Calculated properties

| Crystal | Case | Functional | Remark | Result |
|---|---|---|---|---|
| an isolated pair of neutral Fe and Os atoms | lowest electronic state found, spin-unrestricted | scalar-relativistic Hartree-Fock | unlike r2SCAN's | number of excess majority-spin electrons at a distance of 1.1 Å 0.00; number of excess majority-spin electrons at a distance of 1.5 Å 4; number of excess majority-spin electrons at a distance of 1.6 Å 2; number of excess majority-spin electrons at a distance of 1.8 Å 8; number of excess majority-spin electrons at a distance of 2 Å 8 |
| 4H-CSi | O_i-O_C, most stable geometry for each charge state | r²SCAN | not checked against measurements | relaxation volume ΔV_rel of the 0 charge state 10.0 Å3; rate of change of formation energy with (001) in-plane biaxial tensile strain at charge 0 -259 meV/%; minimum ∂E_form/∂ε over orientations, uniaxial tension along [100] with lateral relaxation, charge state 0 -148 meV/%; highest slope of formation energy vs. tensile strain among defect orientations, uniaxial stress along [100], charge 0 -14 meV/% |
| amorphous InGaZnO4 quenched at 270 K/ps | O atom (bonded to 2 In and 1 Zn; 2.67 Å from the defect) at interstitial H (charge -1; as H on metal; nearest metals Zn at 1.7 Å, In at 1.8 Å, Ga at 3.0 Å, Zn at 3.0 Å and Ga at 3.5 Å) | r²SCAN | such values missed their lab check; a learned potential made the glass; usually not the lowest form at this charge | C_Q (e²qQ/h) of ¹⁷O 5.30 MHz; asymmetry ηQ of the quadrupole coupling tensor 0.42 |
| Pca2₁ ZrO2 with 6.25% Sc on cation sites, compensated by vacancies on 1.56% of O sites | (111)-oriented film at -2% biaxial strain, single Zr30Sc2O63 special quasirandom structure, lowest unconstrained polarization-switching path found for 32 formula units | LDA | not checked against measurements; its saddle is one of uniform reversal | transition-state energy for polarization switching, relative to the initial polar state 12.3 meV per formula unit |